At the DFT-PBE level, cubic potassium hexafluorosilicate [Fm-3m] (uniaxial strain ε = -0.8% along [001]) (remark: doubtful) shows a mh* (harmonic average over directions) of 6.283 m₀.

At the DFT-PBEsol level, Na2TaNbO6 [Fm-3m] (remark: doubtful) shows a mh* (harmonic average over directions) of 1.616 m₀.

At the DFT (LDA) level, Pb2ZrTiO6 [R3m] (+0.8% biaxial strain in the (0001) plane) shows a mh* (harmonic average over directions) of 0.589 m₀, a strain energy of 1.588 meV per atom and an avg. in-plane stress (+ = tension) of 2.429 GPa.

According to rVV10, Hf3S4Se2 [P-3m1] has a mh* (harmonic average over directions) of 0.317 m₀.

At the PBEsol+U level, ScCu2InO4 [C2/m] (remark: doubtful) shows a mh* (harmonic average over directions) of 2.916 m₀.

At the LDA (VWN) level, cubic lithium bismuthide (uniaxial strain ε = -0.75% along [111]) shows a mh* (harmonic average over directions) of 0.191 m₀.

At the GLLB-SC level, LiI (lithium iodide) [P6_3mc] shows a mh* (harmonic average over directions) of 0.999 m₀.

At the DFT-r2SCAN level, BaFCl [P4/nmm] shows a mh* (harmonic average over directions) of 1.670 m₀.

At the DFT-PBEsol level, TiSiC2 [P6_3mc] shows a mh* (harmonic average over directions) of 0.563 m₀.

According to DFT-r2SCAN, Zn6Te5Se [P31m] has a mh* (harmonic average over directions) of 0.282 m₀.

According to DFT-PBEsol, α-HGaO2 [Pnma] (+1.5% uniaxial strain along [010]) has a mh* (harmonic average over directions) of 2.629 m₀, a strain energy of 1.354 meV per atom and a σ_uniaxial (tensile > 0) of 3.836 GPa.

According to DFT-r2SCAN, Cs2AlGaS4 [C2] has a mh* (harmonic average over directions) of 2.080 m₀.

According to r2SCAN+D3(BJ), ordered In0.5Ga0.5P [P3m1] has a mh* (harmonic average over directions) of 0.236 m₀.

According to DFT (LDA), Hf2ZrGeS8 [P-42m] (at 5 gigapascals) (remark: doubtful) has a mh* (harmonic average over directions) of 0.893 m₀.

At the rSCAN level, ordered Sc0.5Al0.5N [P-6m2] shows a mh* (harmonic average over directions) of 0.398 m₀.

According to DFT-PBEsol, wolframite-type ScNbO4 [P2/c] (remark: doubtful) has a mh* (harmonic average over directions) of 2.547 m₀.